Calculated properties

1. the gas-phase reaction ZnCl(NMe2) → ZnHCl + MeN=CH2: transition-state theory on CCSD(T)//PBE0-D3(BJ) (remark: not checked against measurements) log10 of the high-pressure-limit rate constant in s⁻¹ at 200 °C -6.4, log10 of the high-pressure-limit rate constant in s⁻¹ at 300 °C -2.9, log10 of the high-pressure-limit rate constant in s⁻¹ at 400 °C -0.4
2. the gas-phase reaction PEt3 → PHEt2 + C2H4: transition-state theory on ωB97M-V//PBE0-D3(BJ) (remark: not checked against measurements) log10 of the high-pressure-limit rate constant in s⁻¹ at 200 °C -20.9, log10 of the high-pressure-limit rate constant in s⁻¹ at 300 °C -14.8, log10 of the high-pressure-limit rate constant in s⁻¹ at 400 °C -10.5
3. gas-phase reaction LuEt3 → LuHEt2 + C2H4: transition-state theory on CCSD(T)//PBE0-D3(BJ) (remark: not checked against measurements; the saddle lies below the separated products) log10 of the high-pressure-limit rate constant in s⁻¹ at 200 °C 4.0, log10 of the high-pressure-limit rate constant in s⁻¹ at 300 °C 5.6, log10 of the high-pressure-limit rate constant in s⁻¹ at 400 °C 6.7
4. gas-phase reaction Ti(C5Me5)(OtBu)3 → Ti(C5Me5)(OH)(OtBu)2 + Me2C=CH2: transition-state theory on ωB97M-V//PBE0-D3(BJ) (remark: not checked against measurements) log10 of the high-pressure-limit rate constant in s⁻¹ at 200 °C -12.3, log10 of the high-pressure-limit rate constant in s⁻¹ at 300 °C -7.8, log10 of the high-pressure-limit rate constant in s⁻¹ at 400 °C -4.6